With GGA-PBEsol, we obtain for Sr/Ti co-doped zinc-blende GaN (4.17% Sr and 4.17% Ti, as fractions of cation sites) (stress-free, one quasi-random Ga44Sr2Ti2N48 cell) (remark: not checked against measurements) an a of 4.543 Å. Calculations on the recoil ejection of O from the surface of bare bixbyite In2O3(111) (kick 50° from the outward normal at a random open azimuth to the O atom, which has 3 O-In bonds to the surface and is outermost, 1.78 nm² cell at 0 K, one trajectory after a recoil of 7.885 eV) with r²SCAN molecular dynamics yield an E_⊥(O) at t = 8.68 fs of 2.63 eV, an E_⊥(O) at t = 19.33 fs of 1.57 eV, an E_⊥(O) at t = 32.54 fs of 0.78 eV and an E_⊥(O) at t = 52.5 fs of 0.37 eV. Calculations on the reaction O-SiHCl2* + H2O → O-SiHCl(OH)* + HCl (co-reactant's ligand exchange; following O-H* + SiHCl3 → O-SiHCl2* + HCl; the grafted Si is bonded to one O of the surface) on SiO2(101) surface (α-cristobalite) bearing 4.9 OH/nm² as single silanols (1.63 nm² cell) with transition-state theory on RPBE//r²SCAN+rVV10 (remark: r2SCAN+rVV10 missed its lab check on barriers) yield a lg(r/s⁻¹) per free surface site, gas → TS, 1 Torr, 100 °C of -2.1, a lg(r/s⁻¹) per free surface site, gas → TS, 1 Torr, 200 °C of -1.3, a lg(r/s⁻¹) per free surface site, gas → TS, 1 Torr, 300 °C of -0.8, a lg(r/s⁻¹) per free surface site, gas → TS, 1 Torr, 400 °C of -0.3, a log10(k/s⁻¹) from the adsorbed state at 100 °C of 4.9 and a log10(k/s⁻¹) from the adsorbed state at 200 °C of 6.5. With rev-vdW-DF2//r²SCAN+rVV10, we obtain for the etch step *OH + *OH → *O + H2O(g) (H2O forming from OH and a neighbouring OH; once the site has reacted with 2 HF) on bare amorphous Al2O3 (at a site with one O that starts bonded to H at 0.97, Al at 1.86 and Al at 1.87 Å, whose 0.97 Å bond breaks, 1.11 nm² cell) (remark: not checked against measurements; one patch of a glass that a learned potential made; the initial surface may have a lower form) an energy barrier of 1.45 eV and a backward activation energy E_a,b (adsorbed products as reference) of 0.23 eV. With GGA-PBEsol, we obtain for the band of the symmetric W-F stretch of F bonded to Ru and W (one mode per cell) at the reacting site after the step WF5* → WF4* + F* (earlier: WF6 dissociates at its bond to F) on uncovered (0001) face of ruthenium (1.0 nm² cell) (remark: not checked against measurements; the product may have lower forms) a surface-normal component of the infrared intensity per cell of 1.6 km/mol. With PBEsol on HSE06 geometries, we obtain for the Ti-Zr pair (Ti_Hf–Zr_Hf) in polar orthorhombic HfO2 (Pca21, no. 29) (charge -1, spin 1/2, about C1 symmetry, nucleus: Zr with 7 O at 2.04 to 2.30 Å, part of the defect, 3.73 Å from the atom with the most spin) (remark: not checked against measurements; the electron may be partly the host's own) an e²qQ/h (⁹¹Zr) of -21.3 MHz. With HSE06 (partly with r²SCAN force constants) + T-matrix and Boltzmann transport, we obtain for Ba substituting for Ga in monoclinic Ga2O3 (tetrahedral Ga site, charge -1, no free-carrier scattering, 1e20 defects/cm³, averaged over directions) (remark: the same calculation in r2SCAN missed its lab check on dopants that give free carriers; the defect's scattering is probably a little low) a lattice thermal conductivity κ_L at 300 K including only the force-constant perturbation of the defect of 10.2 W/mK. Calculations on the reaction Ta-N-H* + BCl3 → Ta-N-BCl2* + HCl (next cycle's ligand exchange; following N-H* + TaCl5 → N-TaCl4* + HCl and then N-TaCl4* + NH3 → N-TaCl3(NH2)* + HCl and then N-TaCl3(NH2)* + NH3 → N-TaCl2(NH2)2* + HCl and then N-TaCl2(NH2)2* + NH3 → N-TaCl(NH2)3* + HCl and then N-TaCl(NH2)3* + NH3 → N-Ta(NH2)4* + HCl; the grafted Ta is bonded to one NH of the surface) on β-Si3N4(0001) with 6.0 NH2 and 6.0 NH per nm² (1.50 nm² cell) with r²SCAN+rVV10 (remark: not checked against measurements) yield a reactant adsorption energy (negative if bound) of -2.14 eV, a ΔE_rxn (separated reactants → separated products) of -0.61 eV, an E(separated products) − E(separated reactants) at the best site found of -0.83 eV, a ΔE (separated reactants → adsorbed products, before desorption) of -1.90 eV and a desorption energy of the gas-phase product of 1.29 eV.